Calculated properties

compound	symmetry	system	theory	work function [eV]
orthorhombic ordered Sn0.5Si2Ge1.5C	Imm2	(100) surface plane, t_film = 5.2 Å	DFT-PBEsol	4.58
cubic SnInAg	F-43m	(110) surface plane, t_film = 4.7 Å	DFT-PBEsol	4.29
tetragonal Ir5TiSc4	P4/mmm	(110) surface plane, t_film = 8.7 Å	r2SCAN+D3(BJ)	4.24
hexagonal Cu2V	P6/mmm	(10-11) surface plane, t_film = 10.0 Å	DFT-r2SCAN	4.59
monoclinic Zn3NiPt	C2/c	(001) surface plane, t_film = 8.6 Å	DFT-r2SCAN	4.82
PtCoSe4	-	neutral Co-site vacancy in a sheet, supercell of 36 atoms	r2SCAN+rVV10	5.59
hexagonal InPd2Sr	P63/mmc	(10-10) surface plane, t_film = 7.9 Å	r2SCAN+SOC	3.21
tetragonal Cr3B2	P4/mbm	(101) surface plane, t_film = 8.9 Å	HISS	4.22